Simulation summary

| Crystal | Space group | Theory | Crystallographic density D_x [g/cm³] | Average nearest-neighbor distance [angstrom] | Unit-cell parameter a [angstrom] | Lattice constant c [angstrom] | avg. NN distance at the Cd site (13 neighbors) [angstrom] |
|---|---|---|---|---|---|---|---|
| Zr10AlCd6Sn | P-31m | r²SCAN | 7.320 | 2.906 | 8.800 | 5.860 | 3.238 |